DFT results

a-InGaO (In:Ga = 1:2), In atom (bonded to 5 O; 3.64 Å from the defect) at an O vacancy holding one H (charge +1; as H on metal; the missing O was bonded to 4 In; nearest metals In at 2.1 Å, In at 2.2 Å, In at 2.3 Å, Ga at 3.3 Å and In at 3.6 Å) | r2SCAN (remark: not checked against measurements; a learned potential made the glass; without the cell's charged background, about 0.2 eV higher per unit of positive charge; with the core hole its sign may differ) | initial-state contribution to the In 1s binding energy shift from the average over In atoms in the defect-free film: -0.06 eV | change in the atom's initial-state In 1s binding energy on introducing the defect: 0.09 eV
Pca2₁ ZrO$_{2}$ with an uncompensated oxygen-vacancy concentration of 3.12% of the O sublattice, (111) film at 0% biaxial strain, Zr32O62 cell | r2SCAN (remark: not checked against measurements) | lattice constant a: 5.279 Å | unit-cell edge b: 5.073 Å | lattice constant c: 5.080 Å
Al(CH$_{3}$)$_{3}$Br* + TiBr$_{3}$* ⟶ Al(CH$_{3}$)$_{2}$Br* + Ti(CH$_{3}$)Br$_{3}$* step at the Al-terminated γ-TiAl (110) slab | harmonic transition-state theory on RPBE//rev-vdW-DF2 (remark: may include the slab's own magnetism; the barrier may be too low, as DFT didn't follow the whole path; only an estimate, as no saddle converged) | log10 of the forward rate constant in site⁻¹ s⁻¹ at 200 °C and unit coverages: 6.6 | log10 of the forward rate constant in site⁻¹ s⁻¹ at 300 °C and unit coverages: 7.4 | log10 of the forward rate constant in site⁻¹ s⁻¹ at 400 °C and unit coverages: 8.0
clean Ru(0001), reaction ethanedithiol → C2H5S2* + H* (by S-H scission; ethanedithiol = 1,2-ethanedithiol), 1.01 nm² cell, gas at 10 Pa | transition-state theory on optB88-vdW//r²SCAN+rVV10 (remark: r2SCAN+rVV10 missed its lab check on sticking probabilities; an upper limit; no saddle was found) | decadic logarithm of the reaction probability per incident molecule at 250 °C: 0.0